NaCo2(SO3)2(OH)·H2O (space group P-1) by r2SCAN+U+rVV10 shifted to the HSE06 gap => real part of the refractive index at 589 nm with the electric field 46° off the b axis 1.66, principal refractive index at 589 nm (axis inclined 39° to c) 1.75, real part of the refractive index at 589 nm with the electric field 14° off the a axis 1.77
CaAlSiN₃ (space group No. 4) by r2SCAN shifted to the HSE06 gap => real part of the refractive index at 589 nm with the electric field 3° off the a axis 2.06, RI at 589 nm (along b) 2.06, principal refractive index at 589 nm (axis nearly normal to the ab plane) 2.09
Cs₂PbCd₂S₄ (space group No. 12) by r2SCAN+rVV10 shifted to the HSE06 gap => principal refractive index at 589 nm (axis nearly normal to the ab plane) 2.43, real part of the refractive index at 589 nm with the electric field 8° off the a axis 2.49, RI at 589 nm (along b) 2.51
Rb₂CeY₂S₆ (space group No. 12) by r2SCAN+rVV10 shifted to the HSE06 gap => RI (λ = 589 nm, ⊥ ab plane) 2.12, a-axis refractive index at 589 nm 2.38, RI at 589 nm (along b) 2.39